{"compound": "initially bare monoclinic HfO2(-111), then modified (O replaced by 2 F: 5.3 per nm²)", "system": "recoil ejection of HfF4 from the surface, kick along the outward normal to the group HfF4 as a whole with ligands that it shared with its neighbours, which has 3 Hf-O, 1 Hf-F and 4 F-Hf bonds to the surface and whose Hf lies 1.86 Å below the highest atom, 1.31 nm² cell at 0 K", "method": "r2SCAN+rVV10 on r2SCAN geometries", "remark": "not checked against measurements", "neutral HfF4 removal energy at frozen geometry [eV]": 16.57}
{"compound": "Si0.5Ge0.5(100)-(2×1) with one H per dimer atom and 4.9 Cl per nm² substituted for H", "system": "recoil ejection of GeCl from the surface, kick along the outward normal to the group GeCl as a whole, which has 2 Ge-Si and 1 Ge-Ge bonds to the surface and whose Ge lies 2.10 Å below the highest atom, 1.22 nm² cell at 0 K", "method": "r2SCAN+rVV10 on r2SCAN geometries", "remark": "not checked against measurements", "neutral GeCl removal energy at frozen geometry [eV]": 5.49}
{"compound": "F-modified Al(111) (3.6 F nm⁻² added to the bare surface)", "system": "recoil ejection of F from the surface, kick along the outward normal to the F atom, which has 1 F-Al bond to the surface and is outermost, 0.83 nm² cell at 0 K", "method": "PBEsol on r2SCAN geometries", "remark": "the same calculation in r2SCAN missed its lab check on differences between elements' cohesive energies", "single-point removal energy of neutral F with no geometry optimization [eV]": 6.73}
{"compound": "reconstructed variant of F-bearing amorphous Al2O3", "system": "recoil ejection of AlF from the surface, kick along the outward normal to the group AlF as a whole, which has 3 Al-O bonds to the surface and whose Al lies 1.40 Å below the highest atom, 1.11 nm² cell at 0 K", "method": "HSE06 on r2SCAN geometries", "remark": "not checked against measurements; a learned potential made the glass", "neutral AlF removal energy at frozen geometry [eV]": 10.72}
{"compound": "initially bare Si(100), with buckled dimers (p(2×2)), then modified (added Br: 10.2 per nm²)", "system": "recoil ejection of Br from the surface, kick along the outward normal to the Br atom, which has 1 Br-Si bond to the surface and is outermost, 1.18 nm² cell at 0 K", "method": "r2SCAN+rVV10 on r2SCAN geometries", "remark": "the same calculation in r2SCAN missed its lab check on differences between elements' cohesive energies", "single-point removal energy of neutral Br with no geometry optimization [eV]": 3.68}
{"compound": "clean Ge(100)-p(2×2) buckled-dimer surface after addition of 6.3 HF per nm²", "system": "recoil ejection of HF from the surface, kick along the outward normal to the group HF as a whole, which has no covalent bonds to the surface and whose F is outermost, 1.28 nm² cell at 0 K", "method": "r²SCAN", "remark": "this method missed its lab check on differences between elements' cohesive energies", "neutral HF removal energy at frozen geometry [eV]": 1.17}
{"compound": "initially bare TiN(100), then modified (added F: 22.4 per nm²)", "system": "recoil ejection of TiF from the surface, kick along the outward normal to the group TiF as a whole, which has 5 Ti-N bonds to the surface and whose Ti lies 1.77 Å below the highest atom, 0.71 nm² cell at 0 K", "method": "RPBE on r2SCAN geometries", "remark": "not checked against measurements", "neutral TiF removal energy at frozen geometry [eV]": 8.76}
{"compound": "bare In0.5Ga0.5As(110)", "system": "recoil ejection of In from the surface, kick 25° from the outward normal at a random open azimuth to the In atom, which has 3 In-As bonds to the surface and lies 0.71 Å below the highest atom, 1.46 nm² cell at 0 K", "method": "r²SCAN", "remark": "not checked against measurements", "single-point removal energy of neutral In with no geometry optimization [eV]": 5.33}
{"compound": "bare anatase TiO2(001)", "system": "recoil ejection of O from the surface, kick along the outward normal to the O atom, which has 3 O-Ti bonds to the surface and lies 0.92 Å below the highest atom, 1.28 nm² cell at 0 K", "method": "RPBE on r2SCAN geometries", "remark": "not checked against measurements", "single-point removal energy of neutral O with no geometry optimization [eV]": 7.81}
{"compound": "F-modified Mo(110) (4.8 F nm⁻² added to the bare surface)", "system": "recoil ejection of F from the surface, kick along the outward normal to the F atom, which has 3 F-Mo bonds to the surface and is outermost, 0.84 nm² cell at 0 K", "method": "RPBE on r2SCAN geometries", "remark": "the same calculation in r2SCAN missed its lab check on differences between elements' cohesive energies", "single-point removal energy of neutral F with no geometry optimization [eV]": 4.83}
{"compound": "GaN(0001), with H on three in four of the top Ga atoms", "system": "recoil ejection of N from the surface, kick along the outward normal to the N atom, which has 4 N-Ga bonds to the surface and lies 2.31 Å below the highest atom, 1.05 nm² cell at 0 K", "method": "PBEsol on r2SCAN geometries", "remark": "not checked against measurements", "single-point removal energy of neutral N with no geometry optimization [eV]": 8.70}
{"compound": "non-crystalline InGaZnO4 with OH, in reconstructed form", "system": "recoil ejection of OH from the surface, kick along the outward normal to the group OH as a whole, which has 2 O-Zn bonds to the surface and whose O lies 0.61 Å below the highest atom, 1.16 nm² cell at 0 K", "method": "RPBE on r2SCAN geometries", "remark": "not checked against measurements; a learned potential made the glass", "neutral OH removal energy at frozen geometry [eV]": 4.27}